Calculations on neutral Ga on the Mg site (Ga_Mg) in rhombohedral ordered MgGa0.5Al1.5O4 (space group R-3m) (28-atom host supercell, chemical potentials taken from the elemental phases) with PBEsol yield an energy of formation of 4.1 eV. Calculations on a neutral Al-on-Ta antisite in TiTa2NbAl12 (space group Pmmm) (32-atom cell, from the pure elements) with AM05 (remark: doubtful: it includes the strain energy of another functional's geometry) yield an energy of formation of 2.1 eV. With PBEsol, we obtain for a neutral Mg self-interstitial (Mg_i) in trigonal ordered Mg0.5Hg0.5Se (space group P3m1) (36-atom host supercell, chemical potentials taken from the elemental phases) (remark: doubtful: it includes the strain energy of another functional's geometry) an energy of formation of -0.7 eV. With PBEsol, we obtain for a neutral vacancy on the O sublattice (V_O) (3-fold site) in monoclinic ZrO2 (24-atom cell, O-rich growth conditions) (remark: doubtful: it includes the strain energy of another functional's geometry) an energy of formation of 6.4 eV. Calculations on neutral W on the Nb site (W_Nb) in hexagonal NbWC2 (space group P-6m2) (32-atom host supercell, chemical potentials taken from the elemental phases) with r2SCAN yield an energy of formation of 1.6 eV. With PET-OMat-S (machine-learned potential), we obtain for a neutral N interstitial in Na2MnCoAs2 (space group P-4m2) (24-atom cell, from the pure elements) an energy of formation of 1.1 eV. Calculations on a neutral vacancy on the Se sublattice (V_Se) (site 4 of 7) in trigonal ordered NbMoS0.5Se3.5 (space group P3m1) (36-atom host supercell, chemical potentials taken from the elemental phases) with SevenNet-l3i5 (machine-learned potential) (remark: doubtful: it includes the strain energy of another functional's geometry) yield an energy of formation of 1.8 eV. With PBEsol, we obtain for a neutral B vacancy in AlBN2 (space group P-4m2) (64-atom cell, from the pure elements) an energy of formation of 6.9 eV.